Compound	Case	Method	Remark	Isotropic ¹¹⁵In hyperfine coupling [MHz]	Principal ¹¹⁵In hyperfine value (smallest in size) [MHz]	Principal ¹¹⁵In hyperfine value (middle in size) [MHz]	Principal ¹¹⁵In hyperfine value (largest in size) [MHz]
a-In–Ga–Zn–O with cation ratio In:Ga:Zn = 2:3:1	In atom (neighbours O at 2.11, 2.12, 2.14, 2.17 and 2.28 Å; nearest metal Ga at 3.11 Å; 4.2 Å from the defect) at an O vacancy with one H 2.3 Å away (charge 0; as H on metal; the missing O was bonded to 2 In and 1 Ga; the metals nearest to the vacant site are Ga at 1.7 Å, In at 1.8 Å, In at 2.5 Å, Ga at 2.9 Å and Zn at 3.1 Å)	LAK on r²SCAN geometries	not checked against measurements; a learned potential made the glass; the isotropic part lacks core polarization; this form is never the stable one in HSE06	58.1	56.0	56.3	62.0